Formula, Symmetry, Method, Electron mobility (μe) in the PD [cm²/(V s)], Hole drift mobility in the photodiode [cm²/(V s)]
BaMgTe2O7, Ama2, AMSET (on r2SCAN's bands), 7.9, 2.8
CoScTe, F-43m, AMSET (on HSE06's bands), 96.9, 192.8